Calculated properties

We ran r2SCAN on the (123) surface of V6ZnAl5 (space group Immm) (ending in V6ZnAl5 over V6ZnAl5) and found that its μ_loc (topmost V atoms) is 2.01 μ_B.

When monoclinic BaCrN3 (001) (space group P21/m) (N-terminated, with N and Ba beneath) is calculated with r2SCAN, the μ_loc (topmost Cr atoms) is 0.97 μ_B.

When orthorhombic V3Sn (110) (space group Cmcm) (Sn-terminated, with V beneath) is calculated with r2SCAN, the μ_loc (topmost V atoms) is 0.04 μ_B.

When orthorhombic chromium antimony triselenide (101) (space group Pnma) (Sb-terminated, with a half layer of Se and Se beneath) is calculated with r2SCAN+rVV10, the μ_loc (topmost Cr atoms) is 2.94 μ_B.

When monoclinic K2Ni(SO4)2·6H2O (10-2) (space group P21/c) (terminated by a half layer of H, with a half layer of H and H beneath) is calculated with r2SCAN+U, the μ_loc (topmost Ni atoms) is 1.73 μ_B.

When monoclinic Dy2CoGe2 (20-1) (space group C2/m) (Dy-terminated, with DyGe beneath) is calculated with r2SCAN (remark: 4f moments left out), the μ_loc (topmost Co atoms) is 1.35 μ_B.

When the (101) surface plane of tetragonal terbium chromate(V) (space group I41/amd) (O-terminated, with CrO and O beneath) is calculated with r2SCAN (remark: 4f moments left out), the μ_loc (topmost Cr atoms) is 0.03 μ_B.

When rhombohedral Ti3Bi2 (10-11) (space group R-3m) (Bi-terminated, with Ti beneath) is calculated with r2SCAN, the μ_loc (topmost Ti atoms) is 0.22 μ_B.

When the (011) surface of CuMg2(PO4)2 (space group P-1) (ending in Mg over O) is calculated with r2SCAN, the μ_loc (topmost Cu atoms) is 0.69 μ_B.

We ran r2SCAN on the (100) surface of FeNi8 (space group I4/mmm) (ending in 3 Ni over FeNi2) and found that its μ_loc (topmost Ni atoms) is 0.95 μ_B and its μ_loc (topmost Fe atoms) is 3.10 μ_B.

We ran r2SCAN on tetragonal FePt2Zn (100) (space group P4/mmm) (terminated by a half layer of Pt, with FeZn beneath) and found that its μ_loc (topmost Fe atoms) is 3.30 μ_B.

When the (10-10) surface of LaCo3Ga2 (space group P6/mmm) (ending in half a plane of Co over Co) is calculated with r2SCAN, the μ_loc (topmost Co atoms) is 1.83 μ_B.

When the (10-10) surface of Yb2O2(CN2) (space group P-3m1) (ending in half a plane of CN2 over YbO) is calculated with r2SCAN, the μ_loc (topmost Yb atoms) is 0.85 μ_B.

When the (010) surface of C18H20CuN4O6 (space group P-1) (ending in H over O (out of COH), N, H, C, CH (out of COH), CH, C and C) is calculated with r2SCAN+rVV10, the μ_loc (topmost Cu atoms) is 0.64 μ_B.

We ran r2SCAN on tetragonal MoCr2MnAl2 (100) (space group P4mm) (terminated by a half layer of CrMnAl, with MoCrAl beneath) and found that its μ_loc (topmost Cr atoms) is 3.47 μ_B and its μ_loc (topmost Mn atoms) is 3.85 μ_B.

We ran r2SCAN on the (001) surface of YCr4C4 (space group I4/m) (ending in YCr4C4 over YCr4C4) and found that its μ_loc (topmost Cr atoms) is 2.24 μ_B.

We ran r2SCAN on tetragonal YMn2Ge2 (101) (space group I4/mmm) (Ge-terminated, with Mn beneath) and found that its μ_loc (topmost Mn atoms) is 3.95 μ_B.

When tetragonal Pd3Pt2Ag (100) (space group P4/mmm) (terminated by a half layer of Pt2Ag, with 3 Pd beneath) is calculated with r2SCAN, the μ_loc (topmost Pd atoms) is 0.00 μ_B.

We ran r2SCAN on alpha-Gd2NCl3 (100) (Cl-terminated, with Gd beneath) and found that its μ_loc (topmost Gd atoms) is 6.83 μ_B.

We ran r2SCAN+rVV10 on orthorhombic PbYb2S4 (102) (space group Pnma) (Pb2S-terminated, with S beneath) and found that its μ_loc (topmost Yb atoms) is 0.65 μ_B.

We ran r2SCAN+U on the (010) surface plane of bonshtedtite (sodium iron carbonophosphate) (terminated by a half layer of Na, with O beneath) and found that its μ_loc (topmost Fe atoms) is 3.37 μ_B.

When tetragonal Np2Se5 (001) (space group P42/nmc) (terminated by 2 Se, with Np beneath) is calculated with r2SCAN, the μ_loc (topmost Np atoms) is 3.57 μ_B.

When tetragonal V7Ge (101) (space group I4/mmm) (terminated by a half layer of Ge, with V beneath) is calculated with r2SCAN, the μ_loc (topmost V atoms) is 1.77 μ_B.

We ran r2SCAN on hexagonal MnPtGa (10-10) (space group P63/mmc) (terminated by a half layer of Mn, with PtGa beneath) and found that its μ_loc (topmost Mn atoms) is 4.10 μ_B.

We ran r2SCAN on tetragonal MnCo4Ga5 (101) (space group P4/mmm) (CoGa-terminated, with CoGa and MnGa beneath) and found that its μ_loc (topmost Co atoms) is 1.61 μ_B and its μ_loc (topmost Mn atoms) is 3.64 μ_B.

We ran r2SCAN+rVV10 on hexagonal Gd6FeBi2 (10-10) (space group P-62m) (Gd-terminated, with Bi beneath) and found that its μ_loc (topmost Gd atoms) is 7.49 μ_B and its μ_loc (topmost Fe atoms) is 2.80 μ_B.

When the (111) surface of Co (space group Fm-3m) (ending in Co over Co) is calculated with r2SCAN, the μ_loc (topmost Co atoms) is 2.00 μ_B.

When tetragonal BaMn2Bi2 (103) (space group I4/mmm) (Mn-terminated, with Bi beneath) is calculated with r2SCAN+rVV10, the μ_loc (topmost Mn atoms) is 4.30 μ_B.

We ran r2SCAN on the (100) surface of V3Te4 (space group C2/m) (ending in half a plane of V over Te) and found that its μ_loc (topmost V atoms) is 0.61 μ_B.

When tetragonal CeCo2Ge2 (001) (space group I4/mmm) (terminated by a half layer of Ce, with Ge beneath) is calculated with r2SCAN, the μ_loc (topmost Ce atoms) is 0.99 μ_B and the μ_loc (topmost Co atoms) is 1.06 μ_B.

When chromium germanium carbide MAX phase (10-10) (terminated by Ge (out of Cr2Ge), with 2 Cr (out of Cr2Ge) and 2 C beneath) is calculated with r2SCAN, the μ_loc (topmost Cr atoms) is 2.37 μ_B.

We ran r2SCAN on orthorhombic ZnCoPdO4 (101) (space group Imma) (terminated by a half layer of Co, with Zn beneath) and found that its μ_loc (topmost Pd atoms) is 0.15 μ_B.